Calculated properties

DFT-PBE predicts that Hf2N2Se (P-3m1) has a density of 10.13 g/cm³ and a cohesive energy of 6.80 eV/atom.
DFT-r2SCAN gives LaVO4 (P3121) a density of 3.97 g/cm³, an energy above competing phases of 68 meV/atom and a cohesive energy of 6.55 eV/atom.
DFT-r2SCAN predicts that Ca2Co2GeC (Immm) has a density of 4.51 g/cm³, an energy above competing phases of 72 meV/atom, a cohesive energy of 4.48 eV/atom and a states at Fermi level of 0.23 per eV per atom.
DFT-r2SCAN predicts that CaRuRh (Cmcm) has a density of 7.68 g/cm³, an energy above competing phases of 56 meV/atom, a cohesive energy of 4.81 eV/atom and a states at Fermi level of 0.81 per eV per atom.
DFT-r2SCAN predicts that RbCo2Ni2As2 (R-3m) has a density of 6.35 g/cm³, a cohesive energy of 3.83 eV/atom and a states at Fermi level of 0.66 per eV per atom.
DFT-r2SCAN gives Co2Ga2Se2S3 (C2) a density of 4.43 g/cm³, an energy above competing phases of 20 meV/atom and a cohesive energy of 3.85 eV/atom.
DFT-PBE gives La4Mg2PtGe3 (Immm) a density of 6.48 g/cm³, an energy above competing phases of 45 meV/atom, a cohesive energy of 4.45 eV/atom and a states at Fermi level of 0.74 per eV per atom.
DFT-r2SCAN gives CrV3AsSe3 (Pm) a density of 5.96 g/cm³, an energy above competing phases of 54 meV/atom and a cohesive energy of 4.34 eV/atom.
DFT-r2SCAN gives NaCrAs (P4/nmm) a density of 4.22 g/cm³, an energy above competing phases of -18 meV/atom, a cohesive energy of 2.92 eV/atom and a states at Fermi level of 0.53 per eV per atom.
DFT-r2SCAN gives YU4N5 (P4/nmm) (spin-paired calculation) a density of 12.97 g/cm³, a cohesive energy of 6.47 eV/atom and a states at Fermi level of 2.162 per eV per atom.
DFT-r2SCAN gives KCuF4 (Cmc21) a density of 3.56 g/cm³ and a cohesive energy of 3.56 eV/atom.
DFT-r2SCAN gives SmMnCoSiC (Cmc21) a density of 7.15 g/cm³, an energy above competing phases of 35 meV/atom and a states at Fermi level of 0.57 per eV per atom.
r2SCAN+rVV10 gives Tl2PbSnTe4 (I-42m) a density of 7.60 g/cm³, an energy above competing phases of 24 meV/atom and a cohesive energy of 3.00 eV/atom.
r2SCAN+U gives cobalt(II) metavanadate (CoV2O6) (I4/mmm) a density of 1.74 g/cm³ and an energy above competing phases of 39 meV/atom.
r2SCAN+rVV10 predicts that AgPtF6 (P-1) has a density of 6.59 g/cm³, an energy above competing phases of -71 meV/atom and a cohesive energy of 3.31 eV/atom.
DFT-PBE gives BeCN2 (I-43m) a density of 1.18 g/cm³, an energy above competing phases of 10 meV/atom and a cohesive energy of 5.99 eV/atom.
r2SCAN+rVV10 predicts that chalcopyrite TlAgTe2 has a density of 6.82 g/cm³, an energy above competing phases of 66 meV/atom and a cohesive energy of 2.75 eV/atom.
r2SCAN+rVV10 predicts that CuSi(OH)6 (P1) has a density of 3.33 g/cm³, an energy above competing phases of 57 meV/atom and a cohesive energy of 4.26 eV/atom.
DFT-r2SCAN gives MnRuIrSb (F-43m) a density of 12.74 g/cm³, an energy above competing phases of 128 meV/atom, a cohesive energy of 5.02 eV/atom and a states at Fermi level of 0.43 per eV per atom.
DFT-r2SCAN gives NaCuMg3Se4 (Pmm2) a density of 3.43 g/cm³, an energy above competing phases of 72 meV/atom and a cohesive energy of 3.41 eV/atom.
r2SCAN+rVV10 predicts that Te2O2F4 (P21/c) has a density of 5.15 g/cm³, an energy above competing phases of 35 meV/atom and a cohesive energy of 3.61 eV/atom.
DFT-r2SCAN gives Ca3Ag2Si4 (Pbam) a density of 3.82 g/cm³, an energy above competing phases of 24 meV/atom, a cohesive energy of 3.87 eV/atom and a states at Fermi level of 0.25 per eV per atom.
DFT-PBE predicts that SrRe4Si2 (Cmmm) (spin-paired calculation) has a density of 11.82 g/cm³, a cohesive energy of 6.23 eV/atom and a states at Fermi level of 0.82 per eV per atom.
DFT-r2SCAN predicts that MnRuF6 (R-3) has a density of 4.34 g/cm³, an energy above competing phases of -18 meV/atom and a cohesive energy of 4.22 eV/atom.
DFT-r2SCAN predicts that barium indium tantalate (Ba2InTaO6) (Fm-3m) has a density of 7.73 g/cm³, an energy above competing phases of -71 meV/atom and a cohesive energy of 6.13 eV/atom.
DFT-r2SCAN gives MgPtAu4 (Cm) a density of 16.53 g/cm³, a cohesive energy of 3.83 eV/atom and a states at Fermi level of 0.23 per eV per atom.
r2SCAN+rVV10 gives zinc hydroxide fluoride (Zn(OH)F) (Pnma) a density of 4.59 g/cm³, an energy above competing phases of 28 meV/atom and a cohesive energy of 3.76 eV/atom.
DFT-r2SCAN gives alpha-NiS (P63/mmc) (no spin) a density of 5.72 g/cm³, a cohesive energy of 4.15 eV/atom and a states at Fermi level of 0.624 per eV per atom. As measured, NiS (NiAs type, P63/mmc) has a density of 5.5 g/cm³. As measured, NiS (phase not stated) has a cohesive energy of 797 kJ/mol (heats of formation).
r2SCAN+U predicts that Sr2FeVO6 (Cmmm) has a density of 5.37 g/cm³ and an energy above competing phases of 71 meV/atom.
DFT-r2SCAN gives K5AgO2I2 (Pbam) a density of 3.51 g/cm³, an energy above competing phases of -30 meV/atom and a cohesive energy of 2.89 eV/atom.
r2SCAN+rVV10 predicts that MgCoTe2 (I-42d) has a density of 4.73 g/cm³, an energy above competing phases of 131 meV/atom and a cohesive energy of 3.41 eV/atom.
DFT-r2SCAN predicts that BaDy2O4 (Pnma) has a density of 8.03 g/cm³ and an energy above competing phases of -7 meV/atom.